a-InGaZnO4, Zn atom (bonded to 4 O at 1.92 to 2.07 Å), defect-free, quenched sample 3 / HSE06 on r²SCAN geometries (remark: such values missed their lab check; a learned potential made the glass) / quadrupole coupling C_Q of ⁶⁷Zn -15.3 MHz
a-InGaZnO (In:Ga:Zn = 3:1:1), In atom (bonded to 6 O at 2.10 to 2.44 Å), defect-free, quenched sample 1 / r²SCAN (remark: such values missed their lab check, which had only other elements; a learned potential made the glass) / quadrupole coupling C_Q of ¹¹⁵In 120 MHz / field-gradient asymmetry η 0.53
gas-phase reaction Ru(tmm)(CO)2 + SiH3NHSiH3 → RuH(N(SiH3)2)(tmm)(CO)2, second reactant: a molecular model of an imide bridge; surface modeled: silicon nitride; tmm: trimethylenemethane / ωB97M-V//ωB97X-D3(BJ) (remark: not checked against measurements) / activation enthalpy at 298 K (from separated reactants, triplet path) 227.2 kJ/mol
methylated amorphous SiO2 (a model of SiOCH), with 2.8 Si-CH3 and 1.4 OH per nm², reaction [C2H3O2]* + Ru(chd)(CO)3 → [C2H3O2]Ru(chd)(CO)2* + CO (Ru(chd)(CO)3 = tricarbonyl(1,3-cyclohexadiene)ruthenium) at a full inhibitor layer of acetic acid (bound by AcOH + OH* → C2H3O2* + H2O; 0.7 per nm²), 1.45 nm² cell / r²SCAN+rVV10 (remark: an unconfirmed saddle; one patch of a glass that a learned potential made; the slab may have a lower form) / reacting Ru-O distance at the transition state 2.91 Å / reacting Ru-C distance at the transition state 2.99 Å
bcc Mo(110)/O/bcc Mo(110) junction with 21.4 O atoms per nm², listed from the bottom up, close-packed rows parallel / GGA-PBEsol (remark: the same calculation in r2SCAN missed its lab check; an idealized interface; the parted faces rebuild; a lower structure may exist) / work of separation (at the weakest cut) 1.49 J/m²
bare TiN(100) slab, reaction [C4H9S]* + Mo(C6H6)2 → [C4H9S]Mo(C6H6)* + C6H6 at a full inhibitor layer of butanethiol (bound by BuSH → C4H9S* + ½ H2; 5.6 per nm²), less one molecule per cell,, 1.78 nm² cell / rev-vdW-DF2//r²SCAN+rVV10 (remark: not checked against measurements; from a constrained structure, not a true saddle; the reference layer relaxed to a lower form) / activation barrier (from the adsorbed state) 3.75 eV
InMe3 adsorbed on hydroxylated bixbyite In2O3(111), with 3.4 bridging OH per nm², coverage 0.56 per nm², reacted: split into InC2H6 (on O) and CH3 (on O), 1 In-C bond opened / RPBE-D3//r²SCAN+rVV10 (remark: not checked against measurements; electrons probably enter the slab's conduction band, so it's sensitive to the cell and method; other products may be lower) / reactive adsorption energy from the gas (negative if exothermic) -1.54 eV
Si, scandium at a substitutional site, in its lowest form at each charge / r²SCAN / transition level above valence band (0/-1) 0.19 eV / pressure coefficient of the transition level's height above the valence band (0/-1) 12 meV/GPa / pressure coefficient of the transition level's depth below the conduction band (0/-1) -29 meV/GPa